With r2SCAN, we obtain for an O atom (bonded to 3 In and 1 Zn at 2.00 to 2.22 Å) in amorphous multicomponent oxide with In, Ga and Zn cations in a mole ratio of 4:1:1 (defect-free, quenched sample 3) (remark: such values missed their lab check; a learned potential made the glass) a ¹⁷O C_Q of -1.69 MHz and an electric field gradient asymmetry parameter of 0.78.

With LAK on r²SCAN geometries, we obtain for an O atom (bonded to 3 In and 1 Zn; 2.43 Å from the defect) at an O vacancy holding two H (charge +2; as one H on metal and a hydroxyl; the missing O was bonded to 4 In; nearest metals In at 2.0 Å, In at 2.1 Å, In at 2.4 Å, In at 2.6 Å and In at 3.5 Å) in amorphous In-Zn oxide (In:Zn = 1:1) (remark: such values missed their lab check; a learned potential made the glass) a ¹⁷O C_Q of 1.60 MHz.

With LAK on r²SCAN geometries, we obtain for an O atom (bonded to 2 In and 2 Ga; 2.90 Å from the defect) at interstitial H (charge +1; as a hydroxyl; nearest metals Zn at 2.2 Å, Zn at 2.6 Å, In at 2.6 Å, In at 2.7 Å and In at 2.8 Å) in amorphous In-Ga-Zn oxide (In:Ga:Zn = 4:2:3) (remark: such values missed their lab check; a learned potential made the glass) a ¹⁷O C_Q of 3.63 MHz.

Calculations on an O atom (bonded to 2 In, 1 Ga and 1 Zn; to 1 In, 1 Ga and 1 Zn without the defect; 3.67 Å from the defect) at an O vacancy (charge +2; the missing O was bonded to 1 In, 2 Ga and 1 Zn; nearest metals Ga at 1.9 Å, Ga at 2.2 Å, Zn at 2.3 Å, In at 2.7 Å and Ga at 3.0 Å) in amorphous multicomponent oxide with In, Ga and Zn cations in a mole ratio of 2:3:1 with HSE06 on r²SCAN geometries (remark: such values missed their lab check; a learned potential made the glass) yield a ¹⁷O C_Q of 4.33 MHz.

With r2SCAN, we obtain for an O atom (bonded to 3 In and 1 Ga at 1.82 to 2.46 Å) in amorphous In-Ga oxide (In:Ga = 2:1) (defect-free, quenched sample 1) (remark: such values missed their lab check; a learned potential made the glass) a ¹⁷O C_Q of 2.92 MHz and an electric field gradient asymmetry parameter of 0.43.

Calculations on an O atom (bonded to 2 In and 2 Zn; 2.75 Å from the defect) at an O vacancy holding two H (charge 0; as two H on metals; the missing O was bonded to 3 In and 1 Zn; nearest metals In at 2.1 Å, In at 2.3 Å, Zn at 2.3 Å, In at 2.4 Å and Zn at 2.9 Å) in amorphous InGaZnO4 (a-InGaZnO4) with LAK on r²SCAN geometries (remark: such values missed their lab check; a learned potential made the glass; includes a lasting rearrangement of the glass) yield a ¹⁷O C_Q of -3.68 MHz.

With r2SCAN, we obtain for an O atom (bonded to 3 In and 1 Ga; 3.17 Å from the defect) at an O vacancy holding one H (charge -1; as H on metal; the missing O was bonded to 4 In; nearest metals Ga at 1.6 Å, In at 2.2 Å, In at 2.3 Å, In at 2.6 Å and In at 3.7 Å) in amorphous In-Ga oxide (In:Ga = 3:1) (remark: such values missed their lab check; a learned potential made the glass; it may ionize in a larger cell; metals trap two of the electrons, and in HSE06 such forms are almost never as stable as charge +1) a ¹⁷O C_Q of -1.98 MHz and an electric field gradient asymmetry parameter of 0.70.

With r2SCAN, we obtain for an O atom (bonded to 3 In; 3.06 Å from the defect) at an O vacancy (charge +2; the missing O was bonded to 1 In and 2 Zn; nearest metals In at 2.4 Å, Zn at 2.4 Å, Zn at 2.7 Å, In at 3.6 Å and In at 3.7 Å) in In-Zn-O in the amorphous phase (In:Zn at. ratio 5:1) (remark: such values missed their lab check; a learned potential made the glass) a ¹⁷O C_Q of 5.56 MHz and an electric field gradient asymmetry parameter of 0.50.

Calculations on an O atom (bonded to 3 Ga; 2.58 Å from the defect) at an O vacancy holding two H (charge +2; as one H on metal and a hydroxyl; the missing O was bonded to 3 Ga; nearest metals Ga at 1.6 Å, Ga at 2.0 Å, Ga at 2.7 Å, Ga at 3.4 Å and Ga at 3.4 Å) in Ga-Zn-O in the amorphous phase (Ga:Zn at. ratio 2:1) with r2SCAN (remark: such values missed their lab check; a learned potential made the glass; includes a lasting rearrangement of the glass) yield a ¹⁷O C_Q of 5.72 MHz and an electric field gradient asymmetry parameter of 0.19.

Calculations on an O atom (bonded to 3 Ga; 3.72 Å from the defect) at interstitial H (charge -1; as a hydroxyl; nearest metals Zn at 2.4 Å, Ga at 2.5 Å, Zn at 2.6 Å, Ga at 2.7 Å and Zn at 2.7 Å) in amorphous multicomponent oxide with In, Ga and Zn cations in a mole ratio of 1:2:1 with HSE06 on r²SCAN geometries (remark: such values missed their lab check; a learned potential made the glass; it may ionize in a larger cell; metals trap two of the electrons, and in HSE06 such forms are almost never as stable as charge +1) yield a ¹⁷O C_Q of 5.92 MHz.

With LAK on r²SCAN geometries, we obtain for an O atom (bonded to 1 In, 1 Ga and 1 Zn; 3.12 Å from the defect) at an O vacancy holding one H (charge +1; as H on metal; the missing O was bonded to 1 In, 1 Ga and 2 Zn; nearest metals Ga at 1.7 Å, Zn at 2.1 Å, Zn at 2.3 Å, In at 2.8 Å and Ga at 3.5 Å) in amorphous multicomponent oxide with In, Ga and Zn cations in a mole ratio of 1:3:2 (remark: such values missed their lab check; a learned potential made the glass) a ¹⁷O C_Q of 4.96 MHz.

Calculations on an O atom (bonded to 2 In and 2 Zn at 2.01 to 2.25 Å) in amorphous In-Ga-Zn oxide (In:Ga:Zn = 1:3:6) (defect-free, quenched sample 4) with r²SCAN with semicore states (remark: such values missed their lab check; a learned potential made the glass) yield a ¹⁷O C_Q of -1.47 MHz.

Calculations on an O atom (bonded to 1 In and 3 Zn at 1.96 to 2.10 Å) in In-Zn-O in the amorphous phase (In:Zn at. ratio 1:3) (defect-free, quenched sample 2) with r2SCAN (remark: such values missed their lab check; a learned potential made the glass) yield a ¹⁷O C_Q of 3.43 MHz and an electric field gradient asymmetry parameter of 0.78.

Calculations on an O atom (bonded to 2 In and 1 Ga at 1.82 to 2.12 Å) in amorphous multicomponent oxide with In, Ga and Zn cations in a mole ratio of 2:1:1 (defect-free, quenched sample 7) with r²SCAN with semicore states (remark: such values missed their lab check; a learned potential made the glass; the sign means little, as η is near 1) yield a ¹⁷O C_Q of -3.33 MHz.

With HSE06 on r²SCAN geometries, we obtain for an O atom (bonded to 1 In and 2 Ga at 1.86 to 2.12 Å) in amorphous multicomponent oxide with In, Ga and Zn cations in a mole ratio of 2:2:1 (defect-free, quenched sample 8) (remark: such values missed their lab check; a learned potential made the glass) a ¹⁷O C_Q of 4.69 MHz.

With HSE06 on r²SCAN geometries, we obtain for an O atom (bonded to 1 Ga and 3 Zn at 1.91 to 2.19 Å) in Ga-Zn-O in the amorphous phase (Ga:Zn at. ratio 1:1) (defect-free, quenched sample 2) (remark: such values missed their lab check; a learned potential made the glass) a ¹⁷O C_Q of 4.79 MHz.

With LAK on r²SCAN geometries, we obtain for an O atom (bonded to 2 In and 1 Ga; 2.74 Å from the defect) at an O vacancy holding one H (charge +1; as H on metal; the missing O was bonded to 3 In and 1 Ga; nearest metals Ga at 2.0 Å, In at 2.3 Å, In at 2.4 Å, In at 2.5 Å and In at 2.9 Å) in amorphous multicomponent oxide with In, Ga and Zn cations in a mole ratio of 3:1:1 (remark: such values missed their lab check; a learned potential made the glass) a ¹⁷O C_Q of 3.54 MHz.

Calculations on an O atom (bonded to 4 In; 2.89 Å from the defect) at an O vacancy holding two H (charge 0; as two H on metals; the missing O was bonded to 4 In; nearest metals In at 2.1 Å, In at 2.2 Å, In at 2.3 Å, In at 2.3 Å and In at 3.4 Å) in amorphous multicomponent oxide with In, Ga and Zn cations in a mole ratio of 10:1:1 with LAK on r²SCAN geometries (remark: such values missed their lab check; a learned potential made the glass) yield a ¹⁷O C_Q of 1.27 MHz.

With HSE06 on r²SCAN geometries, we obtain for an O atom (bonded to 1 In and 3 Zn; 3.45 Å from the defect) at an O vacancy (charge 0; the missing O was bonded to 2 In, 1 Ga and 1 Zn; nearest metals Ga at 1.6 Å, In at 1.8 Å, Zn at 2.3 Å, In at 2.7 Å and In at 3.5 Å) in amorphous In-Ga-Zn oxide (In:Ga:Zn = 5:1:6) (remark: such values missed their lab check; a learned potential made the glass) a ¹⁷O C_Q of -1.20 MHz.

Calculations on an O atom (bonded to 2 In and 1 Zn; 3.66 Å from the defect) at interstitial H (charge -1; as a hydroxyl; nearest metals Ga at 2.5 Å, In at 2.7 Å, Ga at 2.8 Å, In at 3.0 Å and Zn at 3.1 Å) in amorphous In-Ga-Zn oxide (In:Ga:Zn = 1:1:2) with HSE06 on r²SCAN geometries (remark: such values missed their lab check; a learned potential made the glass; the structure isn't a minimum in HSE06; metals trap two of the electrons, and in HSE06 such forms are almost never as stable as charge +1; includes a lasting rearrangement of the glass) yield a ¹⁷O C_Q of 4.82 MHz.

Calculations on an O atom (bonded to 4 Ga; 3.75 Å from the defect) at interstitial H (charge -1; as a hydroxyl; nearest metals Ga at 2.4 Å, Ga at 2.4 Å, Ga at 2.5 Å, Ga at 2.8 Å and Ga at 3.2 Å) in amorphous Ga2O3 (a-Ga2O3) with LAK on r²SCAN geometries (remark: such values missed their lab check; a learned potential made the glass; metals trap two of the electrons, and in HSE06 such forms are almost never as stable as charge +1; includes a lasting rearrangement of the glass; the sign means little, as η is near 1) yield a ¹⁷O C_Q of 2.83 MHz.

With r2SCAN, we obtain for an O atom (bonded to 1 In and 2 Ga; 2.58 Å from the defect) at interstitial H (charge -1; as a hydroxyl; nearest metals Ga at 2.5 Å, In at 2.6 Å, Ga at 2.8 Å, In at 3.2 Å and In at 3.3 Å) in In-Ga-O in the amorphous phase (In:Ga at. ratio 1:1) (remark: such values missed their lab check; a learned potential made the glass; metals trap two of the electrons, and in HSE06 such forms are almost never as stable as charge +1) a ¹⁷O C_Q of 6.12 MHz and an electric field gradient asymmetry parameter of 0.46.

With LAK on r²SCAN geometries, we obtain for an O atom (bonded to 2 In and 2 Zn; 3.53 Å from the defect) at an O vacancy holding one H (charge +1; as H on metal; the missing O was bonded to 3 In; nearest metals In at 2.0 Å, In at 2.3 Å, In at 2.5 Å, Zn at 3.6 Å and In at 3.7 Å) in amorphous multicomponent oxide with In, Ga and Zn cations in a mole ratio of 3:1:2 (remark: such values missed their lab check; a learned potential made the glass) a ¹⁷O C_Q of 0.49 MHz.

With HSE06 on r²SCAN geometries, we obtain for an O atom (bonded to 1 In and 3 Zn; 3.09 Å from the defect) at an O vacancy holding one H (charge +1; as H on metal; the missing O was bonded to 4 Zn; nearest metals Zn at 2.0 Å, Zn at 2.0 Å, Zn at 2.0 Å, Zn at 3.0 Å and Zn at 3.4 Å) in amorphous In-Ga-Zn oxide (In:Ga:Zn = 1:1:4) (remark: such values missed their lab check; a learned potential made the glass) a ¹⁷O C_Q of 3.01 MHz.

Calculations on an O atom (bonded to 1 In, 1 Ga and 2 Zn at 1.84 to 2.38 Å) in amorphous In-Ga-Zn oxide (In:Ga:Zn = 2:1:3) (defect-free, quenched sample 2) with r²SCAN with semicore states (remark: such values missed their lab check; a learned potential made the glass) yield a ¹⁷O C_Q of 2.13 MHz.

With r2SCAN, we obtain for an O atom (bonded to 3 In and 1 Zn; to 2 In and 2 Zn without the defect; 2.56 Å from the defect) at interstitial H (charge -1; as a hydroxyl; nearest metals Zn at 2.4 Å, Zn at 2.5 Å, In at 2.6 Å, In at 2.6 Å and In at 2.8 Å) in In-Zn-O in the amorphous phase (In:Zn at. ratio 1:2) (remark: such values missed their lab check; a learned potential made the glass; it may ionize in a larger cell; metals trap two of the electrons, and in HSE06 such forms are almost never as stable as charge +1; includes a lasting rearrangement of the glass) a ¹⁷O C_Q of 1.81 MHz and an electric field gradient asymmetry parameter of 0.81.

Calculations on an O atom (bonded to 1 In, 1 Ga and 1 Zn; 2.95 Å from the defect) at interstitial H (charge -1; as H on metal; nearest metals Zn at 1.6 Å, In at 2.0 Å, Zn at 2.8 Å, Zn at 3.5 Å and Zn at 3.6 Å) in amorphous multicomponent oxide with In, Ga and Zn cations in a mole ratio of 2:1:2 with r2SCAN (remark: such values missed their lab check; a learned potential made the glass; usually not the lowest form at this charge) yield a ¹⁷O C_Q of 5.28 MHz and an electric field gradient asymmetry parameter of 0.50.